Al6As2PSb3 (Cm); DFT (PBE) (remark: doubtful: it includes the strain energy of another functional's geometry); energy of mixing from Al2AsSb and Al2PSb in the R3m structure -0.463 meV/atom